Crystal & Space group & Theory & Calculated absorption edge offset above Eg [eV] & Direct absorption edge (α = 10 μm⁻¹) [eV] & Direct contribution to the absorption coefficient at 589 nm [per μm] & Ideal solar conversion efficiency of a 0.5 micron thick PV cell without phonon-assisted absorption [%] \\
\hline
NiP4O12 & C2/c & r2SCAN+U shifted to the HSE06 gap & 0.08 & 2.46 & 0.00 & 13.3 \\
Sr2CdIrO6 & C2/m & r2SCAN shifted to the HSE06 gap & 0.14 & 2.40 & 0.00 & 18.3 \\
La3YbCu2O8 & P4mm & r2SCAN shifted to the HSE06 gap & 0.84 & 3.22 & 0.00 & 4.7 \\
Tl3La3ZrS8 & R-3m & r2SCAN+rVV10 shifted to the HSE06 gap & 0.62 & 2.99 & 0.096 & 11.2 \\
Li2Sr3Mg2Bi4 & P-3m1 & r2SCAN shifted to the HSE06 gap+SOC & 0.21 & 1.80 & 23 & 14.3 \\
C14H12N4O4 & P-1 & r2SCAN+rVV10 shifted to the HSE06 gap & 0.07 & 2.58 & 0.00 & 10.6 \\
CuFe2Cl6 & Cc & r2SCAN+U+rVV10 shifted to the HSE06 gap & 0.01 & 1.36 & 2.5 & 25.9 \\
LaMg3As3 & Pnma & r2SCAN shifted to the HSE06 gap & 0.73 & 2.21 & 7.1 & 17.0 \\
Rb2NaInP2 & Ibam & r2SCAN+rVV10 shifted to the HSE06 gap & 0.19 & 2.57 & 2.1 & 21.3 \\
Na2BaTiSe4 & I-42m & r2SCAN+rVV10 shifted to the HSE06 gap & 0.17 & 3.12 & 0.00 & 8.2 \\
RbAg2PSe2S2 & C2 & r2SCAN+rVV10 shifted to the HSE06 gap & 1.09 & 3.46 & 0.091 & 6.1 \\
YbBi2O4Cl & P4/mmm & r2SCAN shifted to the HSE06 gap & 0.94 & 4.85 & 0.00 & 2.1 \\
Cs3La2PuTe6 & C2/m & r2SCAN+rVV10 shifted to the HSE06 gap & 0.52 & 3.51 & 0.00 & 8.7 \\
AgCd2GaS4 & I-42m & r2SCAN shifted to the HSE06 gap & 0.11 & 3.53 & 0.23 & 17.6 \\
Bi3ScS6 & P2_1/m & r2SCAN+rVV10 shifted to the HSE06 gap & 0.42 & 2.50 & 3.2 & 18.7 \\
Pa2IBr8 & C2/m & r2SCAN+rVV10 shifted to the HSE06 gap & 0.00 & 0.84 & 0.18 & 11.4 \\